Calculated properties

DFT (r2SCAN) predicts that Zr2PdN (Cmcm) has a mean Bader charge (Zr) of 1.61 e, a mean Bader charge (Pd) of -1.25 e and a mean Bader charge (N) of -1.97 e.
DFT (r2SCAN) gives Cd2ZnO3 (Imm2) an elastic constant (C44) of 38.0 GPa, an elastic constant (C55) of 34.3 GPa and an elastic constant (C66) of 9.1 GPa.
DFT (r2SCAN) gives K4ReO4 (C2/m) a mean electron effective mass of 13.00 electron masses.
DFT (r2SCAN) gives TiV2Ni (P4mm) an interband ε2 (0.5 eV) of 108, an interband ε2 (0.75 eV) of 77, an interband ε2 (1 eV) of 49, an interband ε2 (1.25 eV) of 41, an interband ε2 (1.5 eV) of 36 and an interband ε2 (2 eV) of 24.